Calculated properties

Compound	Symmetry	Method	Result
MoNbTe4	P-6m2, no. 187	DFT (r2SCAN)	polarization-dependent reflectance difference (633 nm) 4 points
Al3La4O10	I4/mmm, no. 139	DFT (r2SCAN)	polarization-dependent reflectance difference (633 nm) 6 points; average interband ε2 from 800 to 2500 nm 1.8; volume-normalized absorption cross-section of a small spherical particle in water, averaged over λ = 700–1350 nm 6.7 μm² per μm³; volume-normalized absorption cross-section of a small spherical particle in water, averaged over λ = 400–700 nm 5.6 μm² per μm³
In4AsSe3	I4/mmm, no. 139	r2SCAN+rVV10	polarization-dependent reflectance difference (633 nm) 6 points; redness minus yellowness (a* − b*) 15.2
Bi2Sr3O	Cmcm, no. 63	r2SCAN+rVV10	polarization-dependent reflectance difference (633 nm) 76 points; average interband ε2 from 800 to 2500 nm 1.4; volume-normalized absorption cross-section of a small spherical particle in water, averaged over λ = 700–1350 nm 11.7 μm² per μm³; volume-normalized absorption cross-section of a small spherical particle in water, averaged over λ = 400–700 nm 22.2 μm² per μm³